DFT-PBEsol run on Mg_1 on Ru(10-10) finished: nearest-neighbor Ru distance at the saddle point of the minimum-barrier hop = 2.50 Å, saddle-point height over the outermost atom of the clean surface, lowest-energy hopping path = 1.73 Å, net Bader charge at the saddle point of the lowest-energy hopping path = 1.20 e, absolute value of the Hirshfeld-projected spin moment on the adatom, easiest-hop TS = 0.00 Bohr magnetons